Computed values

Formula & Symmetry & Functional & Result & measured \\
\hline
AlN & P63/mmc & r2SCAN & calculated density 4.05 g cm⁻³; energy relative to the most stable decomposition products 341 meV per atom; atomisation energy per atom 5.48 eV/atom & AlN (hexagonal, P63mc): density = 3.255 g/cm³ (298 K), cohesive energy = 5.8 eV per atom (atomization energy from thermochemical data at 298 K) \\
(30-31)-oriented δ3-MoN surface & - & r2SCAN & specific surface energy 2.48 J/m^2 & - \\